{"compound": "β-Si3N4(0001) with 6.0 NH2 and 6.0 NH per nm²", "system": "reaction N-H* + Nb(OEt)5 → N-Nb(OEt)4* + EtOH (first ligand exchange), 1.50 nm² cell", "method": "rev-vdW-DF2//r2SCAN+rVV10", "remark": "r2SCAN+rVV10 missed its lab check on barriers", "activation barrier (from the adsorbed state) [eV]": 0.81, "transition-state energy (relative to the separated reactants) [eV]": -0.33, "reverse barrier (from the adsorbed products) [eV]": 0.15, "overall barrier (largest rise from any state to a later one, desorption included) [eV]": 1.12}
{"compound": "the reaction AlH2(CH3)* → AlH(CH3)* + H* on Al/Ru-terminated RuAl(110)", "method": "rev-vdW-DF2", "remark": "this method missed its lab check", "energy of the transition state relative to the gas-phase reactant [eV]": -3.91}
{"compound": "freestanding (101)-oriented ZrO₂ thin film 8 cation layers thick, cut from the ferroelectric orthorhombic Pca2_1 phase", "system": "polar axis c, with 1 × (O added as a peroxide) on each face per 37 Å² cell", "method": "PBEsol on r2SCAN+rVV10 geometries", "remark": "not checked against measurements; includes the effect of the field from its faces' net charge; it may have no barrier to the lower form; only metastable", "excess energy per surface area (mean of both faces, relative to the crystal and free O2 at 0 K) [J/m²]": 1.758, "energy relative to the bulk monoclinic (P21/c) phase and free O2 at 0 K [meV per cation]": 561.0}
{"compound": "SiHMe3 adsorbed on bare monoclinic HfO2(001)", "system": "coverage 0.95 per nm², reacted: split into SiC3H9 (on Hf and O) and H (on Hf), 1 Si-H bond opened", "method": "rev-vdW-DF2//r2SCAN+rVV10", "remark": "not checked against measurements; the surface is metastable, as it has a lower form; other products may be lower", "reactive adsorption energy from the gas (negative if exothermic) [eV]": -1.90}
{"compound": "bare AlN(10-10)", "system": "C atom (in C2H6N; bonded to 3 H and N; C-N 1.42 Å) of reacted HfCp(NMe2)3 (split into C9H17HfN2 (on Al and N) and C2H6N (on Al)), coverage 0.59 per nm²", "method": "HSE06 ΔSCF on r2SCAN+rVV10 geometries", "remark": "not checked against measurements; other products may be lower", "core-level C 1s binding-energy shift (relative to C bonded to 3 H and N in gaseous HfCp(NMe2)3) [eV]": -0.27}
{"compound": "reaction Ru(cod)(CO)3* → Ru(CO)3* + cod* on Ru(0001) precovered with 10.1 H per nm²", "system": "1.59 nm² cell, cod: 1,5-cyclooctadiene", "method": "RPBE//rev-vdW-DF2", "remark": "the search may have missed a lower arrangement of the layer; only an estimate, as no saddle converged", "energy of the transition state relative to the gas-phase reactant [eV]": 1.69, "energy of the transition state less that on the clean surface, both relative to the gas [eV]": 0.81}
{"compound": "one Au atom adsorbed on the Ni(111) slab with an applied equibiaxial tensile strain of 1.5%", "method": "transition-state theory on RPBE", "remark": "not checked against measurements", "rate per path of hopping in the easiest direction (25 °C) [s⁻¹]": 3.9e+10}
{"compound": "amorphous In₃GaZn₂O₈ with an amorphous HfO₂ overlayer", "system": "In atom (bonded to 5 O at 2.11 to 2.28 Å and 1 N at 2.36 Å; bonded to the added N; 2.7 Å into the amorphous In3GaZn2O8 from the interface) at N on O's site with added H (charge 0; 2.4 Å into the amorphous In3GaZn2O8 from the interface) in a stack", "method": "HSE06", "remark": "one small model of the interface", "intrinsic-atomic-orbital (IAO) charge of In (ground state) [e]": 1.12}